Task: estimate the r²SCAN result for cubic SrCa₃O₄ (space group #221).
Answer: ΔEf -3.11 eV per atom

Task: estimate the r²SCAN result for Ca2Pd4Ge3 (space group Cmcm).
Answer: bulk modulus B 64 GPa

Task: estimate the G₀W₀@r2SCAN result for trigonal Y₂ScN₃ (space group #164).
Answer: quasi-particle gap from single-shot GW 1.07 eV

Q: What does DD-r2SCANH with spin-orbit coupling give for tetragonal Mg₂HgZn₂Se₅ (space group #119)?
A: The theoretical bandgap energy is 2.23 eV.